Calculated properties

Nb replacing Zr (NbZr) in m-zirconium dioxide (charge -1, spin 1, about C1 symmetry) was studied in DD-PBE0 on HSE06 geometries, where its total net spin on niobium atoms equals 1.45 electrons, its total net spin on oxygen atoms equals 0.41 electrons and its total net spin on zirconium atoms equals 0.14 electrons.